Relaxed structures from a DFT study of the aqueous equilibrium [Ru(H2O)6]²⁺ + I⁻ ⇌ [RuI(H2O)5]⁺ + H2O

They can include metastable forms and fragments. Learned potentials proposed many of the starting structures.

A dissolved species (10 H, 1 I, 5 O and 1 Ru atoms, charge +1, singlet), relaxed in B3LYP-D4 in a continuum of water:
17
pbc="F F F"
Ru 0.109 -0.08 -0.167
I 1.606 -1.565 -1.917
O -1.453 -1.543 -0.118
O 1.586 1.472 -0.129
O 1.045 -1.005 1.523
O -1.083 1.124 1.193
O -0.903 0.912 -1.771
H -2.251 -1.254 -0.592
H -1.2 -2.38 -0.544
H 1.971 1.612 0.753
H 2.345 1.28 -0.706
H 1.727 -1.65 1.268
H 0.421 -1.505 2.077
H -1.906 0.682 1.462
H -0.626 1.329 2.026
H -0.851 1.881 -1.714
H -0.537 0.691 -2.644

A dissolved species (10 H, 1 I, 5 O and 1 Ru atoms, charge +1, singlet), relaxed in B3LYP-D4 in a continuum of water:
17
pbc="F F F"
Ru -0.033 -0.21 -0.022
I -0.331 -2.784 -0.912
O -1.981 0.353 -0.708
O 1.932 -0.633 0.72
O -0.881 -0.7 1.881
O 0.825 0.399 -1.888
O 0.199 1.816 0.725
H -2.629 0.411 0.015
H 0.874 -0.328 -2.532
H 1.057 2.216 0.504
H -0.34 -0.396 2.63
H 2.168 -1.573 0.631
H 0.318 1.098 -2.334
H -0.464 2.431 0.367
H 2.63 -0.154 0.242
H -2.36 -0.288 -1.333
H -0.985 -1.658 2.016

A dissolved species (10 H, 1 I, 5 O and 1 Ru atoms, charge +1, singlet), relaxed in B3LYP-D4 in a continuum of water:
17
pbc="F F F"
Ru -0.128 0 0.183
I -1.027 -0.299 2.754
O 0.572 0.183 -1.863
O -1.628 -1.339 -0.558
O -1.469 1.624 -0.204
O 1.278 -1.595 0.432
O 1.349 1.421 0.803
H -2.086 -1.821 0.152
H 2.255 1.164 0.563
H 1.242 -1.991 1.32
H 1.511 0.425 -1.934
H -1.022 2.487 -0.19
H 1.135 -2.336 -0.18
H -2.176 1.7 0.459
H -1.271 -2.03 -1.141
H 1.369 1.541 1.768
H 0.098 0.867 -2.364

A dissolved species (10 H, 1 I, 5 O and 1 Ru atoms, charge +1, singlet), relaxed in B3LYP-D4 in a continuum of water:
17
pbc="F F F"
Ru 0.12 -0.183 0.074
I 1.644 -2.461 0.118
O 1.69 0.947 0.991
O -1.54 -1.248 -0.761
O -0.701 -0.541 2.02
O -1.037 1.652 0.031
O 0.826 0.301 -1.889
H -1.325 -2.177 -0.955
H 1.286 1.157 -1.93
H -1.621 1.73 -0.742
H 2.57 0.559 0.848
H -1.54 -1.032 1.984
H -1.623 1.746 0.8
H -1.85 -0.881 -1.606
H 1.755 1.856 0.651
H 1.47 -0.348 -2.222
H -0.124 -1.076 2.59

A dissolved species with 12 outer waters (34 H, 1 I, 17 O and 1 Ru atoms, charge +1, singlet), relaxed in B3LYP-D4 in a continuum of water:
53
pbc="F F F"
Ru -0.993 0.127 0.737
I -1.96 0.184 3.345
O -0.307 0.156 -1.309
O -2.576 -1.203 0.161
O -2.277 1.777 0.238
O 0.33 -1.54 1.101
O 0.626 1.507 1.141
H -2.671 -1.999 0.747
H 1.477 1.023 0.993
H 0.058 -2.121 1.851
H 0.647 -0.103 -1.394
H -1.714 2.571 0.018
H 0.436 -2.136 0.315
H -2.827 2.047 0.991
H -2.395 -1.574 -0.731
H 0.692 1.812 2.079
H -0.373 1.022 -1.795
O 0.731 -3.009 -1.151
H -0.096 -2.873 -1.671
H 0.879 -3.966 -1.113
O 2.736 -0.208 1.103
H 1.993 -0.829 1.277
H 3.075 0.057 1.992
O -0.41 3.607 -0.364
H 0.166 3.003 0.153
H -0.284 3.308 -1.294
O 3.333 0.65 3.649
H 2.534 1.207 3.786
H 4.083 1.257 3.742
O -1.561 -2.013 -2.283
H -1.124 -1.131 -2.182
H -1.94 -2.037 -3.174
O 2.294 1.339 -3.502
H 2.322 0.554 -2.911
H 2.388 0.984 -4.399
O -2.789 -3.471 1.626
H -3.58 -3.491 2.186
H -2.033 -3.435 2.253
O 2.26 -0.715 -1.607
H 2.652 -0.511 -0.733
H 1.929 -1.637 -1.536
O -0.153 2.383 -2.803
H -0.795 2.406 -3.551
H 0.716 2.091 -3.172
O -0.552 -3.038 3.203
H -0.821 -2.341 3.83
H 0 -3.657 3.706
O -2.055 2.453 -4.795
H -1.892 3.126 -5.475
H -2.125 1.621 -5.29
O 0.939 2.105 3.787
H 0.132 1.648 4.1
H 0.873 3.013 4.123
